At the optB88-vdW level, AlNb₂Pt₄Ti in R3̄m shows a density of states within about 0.2 eV of the Fermi level of 0.771 states/eV per atom. According to DFT-LDA, Ir₄Pt₅ in I4/mmm has a density of states within about 0.2 eV of the Fermi level of 1.408 states/eV per atom. At the LDA (VWN) level, 1T-tungsten disulphide shows a density of states within about 0.2 eV of the Fermi level of 0.398 states/eV per atom and a mean Fermi velocity of 4.302 10⁵ m/s. At the r2SCAN meta-GGA level, AgAlIrNb in P4₂/mmc shows a density of states within about 0.2 eV of the Fermi level of 0.484 states/eV per atom. According to HSE06 hybrid DFT, AgCo₂ in I4/mcm (on the lattice of Co2Cu) has a density of states within about 0.2 eV of the Fermi level of 0.279 states/eV per atom, a spin polarisation near the Fermi level of -27.42 % and a largest spin moment on one atom of 2.002 μB. According to rMGGAC, NiPt₂Ru₃ in R3m has a density of states within about 0.2 eV of the Fermi level of 1.214 states/eV per atom. According to rev-vdW-DF2, BaGe2 in P6/mmm (on the lattice of BaSi2) has a density of states within about 0.2 eV of the Fermi level of 0.552 states/eV per atom and a mean Fermi velocity of 5.512 10⁵ m/s. According to HSE06 hybrid DFT, Mg4Sn3 in Immm (at 2 GPa) has a density of states within about 0.2 eV of the Fermi level of 0.310 states/eV per atom. According to r2SCAN meta-GGA, MgFeF6 in R-3 (remark: doubtful: the average over energy may be far from the value at the Fermi level itself, and can even change the other way) has a density of states within about 0.2 eV of the Fermi level of 0.624 states/eV per atom. At the r2SCAN meta-GGA level, C₃CrHfTa₂ in R3m (remark: doubtful: a missing or small moment may come from starting with too little spin, or none) shows a density of states within about 0.2 eV of the Fermi level of 0.640 states/eV per atom. At the r2SCAN meta-GGA level, Ga₅Sc₄Sr in P4/mmm (remark: doubtful) shows a density of states within about 0.2 eV of the Fermi level of 0.465 states/eV per atom. According to DFT (PBEsol), Hg2Mg2S3Te in P4mm (on the lattice of Hg2Cd2S3Te) has a density of states within about 0.2 eV of the Fermi level of 0.188 states/eV per atom. According to DFT (PBEsol), Al₂C₃Ti₂ in C2/m (+2.25% shear strain between [001] and [010]) has a density of states within about 0.2 eV of the Fermi level of 0.374 states/eV per atom, an energy relative to the unstrained cell of 1.717 meV/atom and a shear stress of 2.195 GPa. At the BLYP level, CrRh₂Te₄ in C2/m shows a density of states within about 0.2 eV of the Fermi level of 0.624 states/eV per atom, a spin polarisation near the Fermi level of 2.33 % and a largest spin moment on one atom of 2.915 μB. At the HISS level, CuNiPd₂Sn₄ in C2/m shows a density of states within about 0.2 eV of the Fermi level of 0.276 states/eV per atom. According to HISS+SOC, BaCaNbO₆Ta in F4̄3m has a density of states within about 0.2 eV of the Fermi level of 0.227 states/eV per atom. At the DFT-LDA level, NbS (niobium monosulfide) in P6̄m2 (+1% biaxial strain in the (10-10) plane) shows a density of states within about 0.2 eV of the Fermi level of 0.641 states/eV per atom and a mean Fermi velocity of 5.571 10⁵ m/s. According to DFT (PBEsol), Co₃Pt₂Rh₃ in Pmm2 (on the lattice of Fe3Co3Pt2) has a density of states within about 0.2 eV of the Fermi level of 1.221 states/eV per atom, a spin polarisation near the Fermi level of -5.60 % and a largest spin moment on one atom of 1.805 μB. At the DFT (PBEsol) level, Co₄Ir₃Ru in Pmmm shows a density of states within about 0.2 eV of the Fermi level of 1.219 states/eV per atom, a spin polarisation near the Fermi level of -6.03 % and a largest spin moment on one atom of 0.835 μB. At the r2SCAN meta-GGA level, GaRh₂U₂ in P4/mbm shows a density of states within about 0.2 eV of the Fermi level of 1.111 states/eV per atom, a spin polarisation near the Fermi level of 48.17 % and a largest spin moment on one atom of 1.961 μB. At the HSE06 hybrid DFT level, MAX-phase GaNTi₂ (-0.8% uniaxial strain along [1-100]) shows a density of states within about 0.2 eV of the Fermi level of 0.308 states/eV per atom, an energy relative to the unstrained cell of 0.660 meV/atom and a uniaxial stress, positive in tension of -2.374 GPa. At the DFT (PBEsol) level, Zr3NbN in Pm-3m shows a density of states within about 0.2 eV of the Fermi level of 0.589 states/eV per atom, a shear modulus (Hill average) of 83.69 GPa, a Young's modulus (Hill average) of 214.3 GPa, an elastic constant C11 of 258.8 GPa, an elastic constant C12 of 114.2 GPa and an elastic constant C44 of 92.26 GPa. According to r2SCAN meta-GGA, LaErCu2Si2 in P-3m1 has a density of states within about 0.2 eV of the Fermi level of 0.901 states/eV per atom, a spin polarisation near the Fermi level of -67.72 % and a largest spin moment on one atom of 2.929 μB. At the r2SCAN meta-GGA level, Cu₂GeSTe₂ in Imm2 (+1.5% shear strain between [100] and [010]) shows a density of states within about 0.2 eV of the Fermi level of 0.256 states/eV per atom, an energy relative to the unstrained cell of 0.322 meV/atom and a shear stress of 0.289 GPa. According to DFT (PBEsol), IrPt2Cu3 in Pmmm (on the lattice of CoPt2Cu3) has a density of states within about 0.2 eV of the Fermi level of 0.706 states/eV per atom, a shear modulus (Hill average) of 85.84 GPa, a Young's modulus (Hill average) of 235.2 GPa, a Poisson's ratio (Hill average) of 0.370, a longitudinal speed of sound in a polycrystal of 4.944 km/s and a transverse speed of sound in a polycrystal of 2.245 km/s. At the DFT (PBEsol) level, NbRh5 in Cmmm shows a density of states within about 0.2 eV of the Fermi level of 0.809 states/eV per atom. At the WC level, CuInPd₂ in P4/mmm (+2% biaxial strain in the (110) plane) shows a density of states within about 0.2 eV of the Fermi level of 0.225 states/eV per atom and a mean Fermi velocity of 5.716 10⁵ m/s. At the DFT-LDA level, MnTe (manganese(II) telluride) in P6₃/mmc (-2% biaxial strain in the (0001) plane) shows a density of states within about 0.2 eV of the Fermi level of 0.583 states/eV per atom, a mean Fermi velocity of 2.549 10⁵ m/s, a largest spin moment on one atom of 3.407 μB, an energy relative to the unstrained cell of 4.840 meV/atom and a mean in-plane stress, positive in tension of -1.867 GPa. Experimentally, unstrained MnTe (NiAs type, P63/mmc) has an ordered moment of 5 μB (for Mn). At the HSE06 hybrid DFT level, As₃In₂Y in I4/mmm shows a density of states within about 0.2 eV of the Fermi level of 0.312 states/eV per atom. At the DFT (PBEsol) level, CuMg₂O₆Rh in R3 (remark: doubtful: the average over energy may be far from the value at the Fermi level itself, and can even change the other way) shows a density of states within about 0.2 eV of the Fermi level of 0.658 states/eV per atom. At the DFT (PBEsol) level, CoGeZr₂ in P2₁/m (+1% biaxial strain in the (010) plane, other dimensions held) shows a density of states within about 0.2 eV of the Fermi level of 0.953 states/eV per atom, an energy relative to the unstrained cell of 3.089 meV/atom and a mean in-plane stress, positive in tension of 2.900 GPa. At the r2SCAN meta-GGA level, BGa₃N₂Sb₂ in Pm shows a density of states within about 0.2 eV of the Fermi level of 0.204 states/eV per atom.